Calculated properties

Compound, Space group, Case, Functional, Remark, Result
wurtz-stannite FeCu₂SiS₄ (120), -, "top layer CuS, then FeS and CuS", DFT-r2SCAN, -, Δz of surface Cu (positive away from the slab center) -0.53 Å; Δz of surface S (positive away from the slab center) 0.06 Å
Zn2Si2SbAs3, C2, "Si vacancy, in the growth that favours it most", r2SCAN with HSE06 band edges, further charges may be stable, formation energy at the VBM for charge state +2 1.46 eV; formation energy at the VBM for charge state +1 1.46 eV; formation energy at the VBM for charge state 0 1.73 eV; formation energy at the VBM for charge state -1 2.77 eV; formation energy at the VBM for charge state -2 3.60 eV; formation energy at the VBM for charge state -3 4.83 eV
CoCu₂Sr₂O₂Se₂ (103), I4/mmm, "top layer CoO, then SrCu, from the bulk band edges", DFT-r2SCAN, -, ionization potential (IP) 4.0 eV
In₄Li₅ (0001), P-3m1, "top layer half a plane of Li, then Li and In", DFT-r2SCAN, -, surface energy per unit area 0.6 J/m^2
SrCa3Al8, R3m, "(10-11) surface, ending in Al over Sr", DFT-r2SCAN, -, work function 3.2 eV
AlN, -, magnesium–germanium defect pair (MgAl–GeAl), DFT-r2SCAN, -, "binding energy of the complex ((Ge_Al-Mg_Al)⁺¹ formed from Ge_Al⁺¹ + Mg_Al⁰, isolated defects minus complex) 0.14 eV; binding energy of the complex ((Ge_Al-Mg_Al)⁰ formed from Ge_Al⁺¹ + Mg_Al⁻¹, isolated defects minus complex) 0.59 eV; binding energy of the complex ((Ge_Al-Mg_Al)⁻² formed from Ge_Al⁻¹ + Mg_Al⁻¹, isolated defects minus complex) -0.29 eV"
DyNa₃Cl₆, P2₁/c, hafnium atom occupying a dysprosium lattice site (HfDy), r2SCAN+rVV10 with HSE06 band edges, further charges may be stable, non-4f unpaired-electron count for net charge +1 0.00; non-4f unpaired-electron count for net charge 0 1; non-4f unpaired-electron count for net charge -1 2
Sc₂SrF₈, C2/m, "vacant fluorine site (VF), site 4i at 0.39 0 0.22", r2SCAN with HSE06 band edges, -, "zero-phonon line energy E_ZPL for capture of a hole by the defect with charge 0 7.03 eV; lattice relaxation energy for hole capture by the 0 charge state 1.74 eV; average vibrational quantum for hole capture by a center of charge 0 46 meV; Huang–Rhys factor S (lower bound, hole capture, q = 0) 38.0; classical hole capture barrier (q = 0) 4.01 eV; peak photon energy emitted if hole capture by the 0 charge state is radiative 5.29 eV"
Co2TaGa, Fm-3m, "(100) surface, ending in half a plane of Co over TaGa", DFT-r2SCAN, -, work function 4.2 eV
Sn₃Ba₄O₁₀ (001), I4/mmm, "top layer O, then Ba, from the bulk band edges", DFT-r2SCAN, -, ionization potential (IP) 4.1 eV
ordered Hf₀.₂₅Ti₀.₇₅O₂, P-1, -, DFT-r2SCAN, -, formation energy -3.4 eV/atom
NiSb2F12, P-1, "(001) surface, ending in F over F, F and Sb, from the bulk band edges", r2SCAN+U+rVV10, -, ionization potential (IP) 10.8 eV
MgGe0.125Si0.875As2, I-42d, random alloy, DFT-r2SCAN, -, formation energy -0.4 eV/atom
SnO2, -, "Ni migration by the interstitial mechanism, rutile, charge +2, unpaired electrons: 2", DFT-HSE06, "By the program's test, r2SCAN's top is a crossing of two electronic states, and not a smooth saddle; this method missed its lab check", migration energy Em parallel to [0 0 1] 0.80 eV
AuSb2F12, P-1, "(100) surface, ending in F over 2 F", r2SCAN+rVV10, -, Δz of surface F (positive away from the slab center) 0.01 Å
inverse trirutile WCr₂O₆ (001), -, "top layer CrO₂, then WO₂", r2SCAN+U, -, Δz of surface O (positive away from the slab center) -0.04 Å; Δz of surface Cr (positive away from the slab center) -0.20 Å
PNF2, Cmc21, S on F's site, r2SCAN+rVV10 with HSE06 band edges, -, ZPL energy for electron capture by the 0 charge state 4.36 eV; Franck-Condon shift dFC for capture of an electron by a center of charge 0 0.98 eV; mean phonon energy of the q → q − 1 electron-capture transition with q = 0 85 meV; lower-bound estimate of the Huang–Rhys parameter S for electron trapping in charge state 0 11.4; classical energy barrier to non-radiative electron capture by the defect in charge state 0 2.92 eV; luminescence peak if a centre of charge 0 captures an electron radiatively 3.38 eV
BaPd(PO4)2, C2/m, interstitial Ba, DFT-HSE06, further charges may be stable, (+1/+2) thermodynamic transition level above the valence band edge 1.34 eV; (+1/+2) thermodynamic transition level below the conduction band edge 1.26 eV; (0/+1) thermodynamic transition level above the valence band edge 2.04 eV; (0/+1) thermodynamic transition level below the conduction band edge 0.56 eV
MgZn2-type Os₂Sm (10-11), -, "top layer Os, then SmOs and, on the other side, top layer SmOs, then Sm", DFT-r2SCAN, -, average surface formation energy 2.11 J/m^2; mean tensile surface stress τ (in-plane average) 3.4 N/m
sulvanite NbCu₃S₄ (110), P-43m, "top layer half a plane of Cu₂S₂, then CuNbS₂, from the bulk band edges", DFT-r2SCAN, -, ionization potential (IP) 5.0 eV
TaCuRb₂Se₄, Fddd, -, r2SCAN+rVV10 with HSE06 band edges, only lower bounds, p-type doping limit above the VBM -0.49 eV; n-type pinning energy below the conduction band minimum 0.69 eV
CuAu-I ordered In₀.₅Ga₀.₅As, P-4m2, "silicon–silicon defect pair (SiGa–SiGa), an ordered alloy", DFT-r2SCAN, Si_Ga–Si_Ga(+2) can rearrange into a lower defect, lowest energy found at a separation of 5.87 Å relative to the nearest-neighbor pair (charge state +2) -0.11 eV; lowest energy found at a separation of 5.92 Å relative to the nearest-neighbor pair (charge state +2) -0.14 eV
Ca₂SrSe₃, P-3m1, "praseodymium atom occupying a calcium lattice site (PrCa), in the growth that favours it most", r2SCAN+rVV10 with HSE06 band edges, -, formation energy at the VBM for charge state +1 -2.21 eV; formation energy at the VBM for charge state 0 0.63 eV
AlGaCu₂Se₄ (101), I-4, "top layer Se, then Ga, Se and Al, from the bulk band edges", DFT-r2SCAN, -, conduction band minimum below the vacuum level 4.2 eV
NbEu₃O₆ (010), P2₁/c, "top layer O, then O and EuO", DFT-r2SCAN, -, surface energy per unit area 1.0 J/m^2
Nb₂BN (110), Cmcm, "top layer Nb, then N, Nb and B", DFT-r2SCAN, -, work function 3.3 eV
Fe0.75Mo0.25, Im-3m, random alloy, DFT-r2SCAN, -, volume per atom 13 Å³ per atom
orthorhombic Ca₂Ge, -, "vacant calcium site (VCa), site 4c at 0.02 0.25 0.18", DFT-HSE06, -, (-1/0) thermodynamic transition level above the valence band edge 0.00 eV; (-1/0) thermodynamic transition level below the conduction band edge 0.74 eV; (-2/-1) thermodynamic transition level above the valence band edge 0.04 eV; (-2/-1) thermodynamic transition level below the conduction band edge 0.70 eV
Co2B2O5, P-1, "(01-1) surface, ending in O over Co, from the bulk band edges", DFT-HSE06, -, conduction band minimum below the vacuum level 2.4 eV
GaSe, R-3m, -, r2SCAN+rVV10, -, calculated electronic band gap of a single layer 2.39 eV; calculated minimum direct band gap of the monolayer 2.48 eV
Al₂SrBr₈, P2/c, -, DFT-HSE06, -, calculated electronic band gap of a single layer 5.58 eV
ordered Ga₀.₂₅Al₀.₇₅N, P-43m, "oxygen atom occupying a nitrogen lattice site (ON), in the growth that favours it most", r2SCAN with HSE06 band edges, further charges may be stable, formation energy with the Fermi level at midgap 0.18 eV